First-principles data

We ran DFT-HSE06 on TaHfGe in Fmmm and found that its density of states within about 0.2 eV of the Fermi energy is 0.416 states/eV per atom.

We ran rev-vdW-DF2 on CrB-type molybdenum monoboride ((001) biaxial strain, ε = +0.8%) and found that its density of states within about 0.2 eV of the Fermi energy is 0.475 states/eV per atom, its mean Fermi speed is 5.666 10⁵ m/s, its total energy per atom referenced to zero strain is 2.312 meV per atom and its direction-averaged in-plane stress σip (positive for tension) is 4.596 GPa.

We ran DFT-PBEsol on IrSb in P6₃/mmc and found that its density of states within about 0.2 eV of the Fermi energy is 0.487 states/eV per atom and its mean Fermi speed is 7.260 10⁵ m/s.

We ran DFT-r2SCAN on AlNiRuTi in F-43m and found that its density of states within about 0.2 eV of the Fermi energy is 0.713 states/eV per atom and its mean Fermi speed is 3.392 10⁵ m/s.

We ran OFR2 on RuMn₂Cr in Fm-3m (at the lattice parameters of CrMn₂Ni) (remark: doubtful) and found that its density of states within about 0.2 eV of the Fermi energy is 0.626 states/eV per atom, its mean Fermi speed is 2.453 10⁵ m/s, its spin polarisation in the vicinity of the Fermi level is 72.94 % and its maximum atom-resolved spin moment is 2.861 μ_B.

We ran DFT-PBEsol on AlIr₂ZrY in I-4m2 (uniaxial strain ∥ [001]: +1.2%) and found that its density of states within about 0.2 eV of the Fermi energy is 0.718 states/eV per atom, its total energy per atom referenced to zero strain is 1.338 meV per atom and its uniaxial stress σ (positive in tension) is 1.708 GPa.

We ran PBEsol+SOC on GaRhHfMg in F-43m and found that its density of states within about 0.2 eV of the Fermi energy is 0.503 states/eV per atom.

We ran BEEF-vdW on Pd₂HfLa in P4/mmm and found that its density of states within about 0.2 eV of the Fermi energy is 0.979 states/eV per atom.

When InNi₆Sb in P-6m2 is calculated with DFT (LDA), the density of states within about 0.2 eV of the Fermi energy is 0.683 states/eV per atom.

When YLa₂MgN in P4/mmm (at the lattice parameters of MgLa₂InN) is calculated with AM05, the density of states within about 0.2 eV of the Fermi energy is 1.089 states/eV per atom.

When V₂RbCsP₄ in F-43m is calculated with DFT-r2SCAN, the density of states within about 0.2 eV of the Fermi energy is 0.442 states/eV per atom.

When TaTiN2 in Pmc21 is calculated with OFR2, the density of states within about 0.2 eV of the Fermi energy is 0.427 states/eV per atom.

When Mg3Cu2In in P4/mmm is calculated with WC, the density of states within about 0.2 eV of the Fermi energy is 0.301 states/eV per atom.

We ran r2SCAN+rVV10 on AuPtPd₂ in P4/mmm and found that its density of states within about 0.2 eV of the Fermi energy is 1.473 states/eV per atom and its mean Fermi speed is 2.728 10⁵ m/s.

When Al₂Pd in Fm-3m is calculated with DFT-HSE06, the density of states within about 0.2 eV of the Fermi energy is 0.328 states/eV per atom and the mean Fermi speed is 12.46 10⁵ m/s.

When Ga₂Ti₄CN in P-3m1 is calculated with HSE12s (remark: doubtful: the average over energy may be far from the value at the Fermi level itself, and can even change the other way), the density of states within about 0.2 eV of the Fermi energy is 0.334 states/eV per atom.

We ran HISS on ordered PdIn₀.₅Al₀.₅ in P6₃/mmc and found that its density of states within about 0.2 eV of the Fermi energy is 0.251 states/eV per atom.

We ran SG4 on ordered Sn₀.₅Ge₀.₄Si₀.₁ in Imm2 (at 2 GPa) and found that its density of states within about 0.2 eV of the Fermi energy is 0.089 states/eV per atom.

We ran PBEsol+D3 on Ba2Zn2SiGa in P-6m2 and found that its density of states within about 0.2 eV of the Fermi energy is 0.570 states/eV per atom.

We ran DFT-PBEsol on Cu₃PSe₄ (copper selenophosphate) in P-43m and found that its density of states within about 0.2 eV of the Fermi energy is 0.330 states/eV per atom.

We ran DFT (LDA) on Ta₂Ba₂Se₂OF₂ in I4/mmm (at the lattice parameters of Ba₂V₂Se₂OF₂) and found that its density of states within about 0.2 eV of the Fermi energy is 0.418 states/eV per atom.

When Au2Ga2S3Se in R3m is calculated with r2SCAN+D3(BJ), the density of states within about 0.2 eV of the Fermi energy is 0.285 states/eV per atom.

We ran DFT-PBEsol on LuSi2 in I41/amd and found that its density of states within about 0.2 eV of the Fermi energy is 0.350 states/eV per atom, its intraband plasma frequency ωp (isotropic average) is 5.189 eV, its bare in-plane plasma frequency ωp,ab is 4.290 eV, its bare c-axis plasma frequency ωp,c is 6.631 eV, its (ρλ)_avg over directions is 14.10 10⁻¹⁶ Ω m² and its basal-plane ρλ is 19.11 10⁻¹⁶ Ω m².

We ran SG4 on GaPt₆Sb in Fm-3m and found that its density of states within about 0.2 eV of the Fermi energy is 0.428 states/eV per atom, its Hill-averaged shear modulus GH is 66.37 GPa, its E_Hill is 182.4 GPa, its elastic modulus C11 is 308.9 GPa, its elastic modulus C12 is 208.2 GPa and its elastic modulus C44 is 79.84 GPa.

When PdBaGe₃ in I4mm (at 1 GPa) is calculated with DFT-HSE06, the density of states within about 0.2 eV of the Fermi energy is 0.315 states/eV per atom.

We ran LDA (VWN) on CuAl2-type In₂Cu in I4/mcm and found that its density of states within about 0.2 eV of the Fermi energy is 0.382 states/eV per atom.

We ran HISS+SOC on Pd6GeSi2 in P-6 and found that its density of states within about 0.2 eV of the Fermi energy is 0.159 states/eV per atom.

When In₂Ni₄ScLa in P-6m2 is calculated with DFT (LDA), the density of states within about 0.2 eV of the Fermi energy is 0.677 states/eV per atom.

When SnRhScMg in F-43m is calculated with HISS, the density of states within about 0.2 eV of the Fermi energy is 0.398 states/eV per atom.

We ran DFT-r2SCAN on Ni₃La₂Ge in P-6m2 ((0001) biaxial strain, ε = +0.5%) and found that its density of states within about 0.2 eV of the Fermi energy is 0.651 states/eV per atom, its total energy per atom referenced to zero strain is 0.574 meV per atom and its direction-averaged in-plane stress σip (positive for tension) is 0.866 GPa.

We ran vdW-DF-cx on B2 RhAl in Pm-3m and found that its density of states within about 0.2 eV of the Fermi energy is 0.319 states/eV per atom and its mean Fermi speed is 5.195 10⁵ m/s.

When CuIrRuTa in Pmmm is calculated with DFT-HSE06, the density of states within about 0.2 eV of the Fermi energy is 0.712 states/eV per atom and the mean Fermi speed is 3.486 10⁵ m/s.